First-principles data

DFT-r2SCAN run on cubic Tl3TaS4 in I-43m finished: bulk modulus = 24 GPa
DFT-PBE run on cubic RhSbSe in P2_13 finished: computed band gap = 0.65 eV